Task: estimate the r2SCAN result for Ba4 Ca3 (space group I4/mmm).
Answer: energy of formation 0.01 eV/atom

Q: What does r2SCAN give for Ag1 K1 N2 O6 (space group P2_1/c)?
A: The distance to the next valence band is 0.00 eV.

Q: What does r2SCAN give for ScV2Fe9 (space group R-3m)?
A: The magnetisation is 1.16 T and the spin polarisation at Fermi level is -47 %.

Q: What does r2SCAN give for B4 Ca1 Ru1 (space group Cmmm)?
A: The electrons per atom (filled shells, Ru 4d) is 7.0, the band centre from the Fermi level (filled shells, Ru 4d) is -3.18 eV, the electrons per atom (filled shells, B 2p) is 2.6 and the band centre from the Fermi level (filled shells, B 2p) is -4.08 eV.

Q: What does r²SCAN+U+rVV10 give for Cl6 Na1 Ti1 Tl2 (space group P-1)?
A: The field gradient Vzz (Ti) is 8.56 ×10²¹ V/m², the field gradient's asymmetry (Ti) is 0.19, the quadrupole coupling size (Ti) is 51.1 MHz and the highest NQR line (Ti) is 10.9 MHz.

Q: What does r2SCAN give for Cu1 In1 Mo2 O8 (space group C2/c)?
A: The distance to the next valence band is 0.11 eV.

Q: What does r2SCAN give for Al3 Rh1 Sr2 (space group P6_3/mmc)?
A: The interband ε2 (0.5 eV) is 43, the interband ε2 (0.75 eV) is 31, the interband ε2 (1 eV) is 25, the interband ε2 (1.25 eV) is 18, the interband ε2 (1.5 eV) is 16 and the interband ε2 (2 eV) is 17.

Task: estimate the r2SCAN result for Au2 Mg1 Ni1 (space group P4/mmm).
Answer: elastic constant (C11) 196 GPa, elastic constant (C12) 92.2 GPa, elastic constant (C13) 122 GPa, elastic constant (C33) 167 GPa, elastic constant (C44) 80.7 GPa and elastic constant (C66) 36.4 GPa

Q: What does r2SCAN give for GaAl3As4 (space group P-43m)?
A: The electron density of states mass is 0.16 m_e, the effective density of conduction states at 300 K is 1.6e+18 per cm³, the distance to the next conduction band is 1.00 eV, the hole mass is 0.47 m_e, the hole density of states mass is 1.9 m_e and the effective density of valence states at 300 K is 6.3e+19 per cm³.

Q: What does r2SCAN give for Mn3 Ni12 Sb1 (space group P4/mmm)?
A: The magnetisation is 1.10 T and the spin polarisation at Fermi level is -25 %.

Q: What does r2SCAN give for Al2 Ti3 Zn1 (space group Cmmm)?
A: The plasma frequency is 3.64 eV, the rms Fermi velocity is 5.06 ×10⁵ m/s, the resistivity times mean free path is 20.0 ×10⁻¹⁶ Ω m², the lowest plasma frequency is 2.55 eV, the highest plasma frequency is 4.17 eV and the resistivity times mean free path along best axis is 15.6 ×10⁻¹⁶ Ω m².

Q: What does r2SCAN give for Pd21 Si6 Y2 (space group Fm-3m)?
A: The states at the Fermi level per eV per atom of its element (Y 4d) is 0.42, the states at the Fermi level per eV per atom of its element (Pd 4d) is 0.29 and the states at the Fermi level per eV per atom of its element (Si 3p) is 0.54.

Q: What does r2SCAN give for Ca1 Ge2 Pd1 (space group Immm)?
A: The elastic constant (C44) is 38.9 GPa, the elastic constant (C55) is 19.6 GPa and the elastic constant (C66) is 36.6 GPa.

Q: What does r2SCAN give for Cd1 Cs2 H6 Pd1 (space group Fm-3m)?
A: The energy above hull is 79 meV/atom, the cohesive energy is 2.24 eV/atom and the density is 4.45 g/cm³.

Task: estimate the r²SCAN+rVV10 result for Cl4 Cs2 O1 Se1 (space group Cmcm).
Answer: distance to the next valence band 0.00 eV

Task: estimate the r2SCAN result for Ni4PtGa (space group Imma).
Answer: states at the Fermi level 0.87 per eV per atom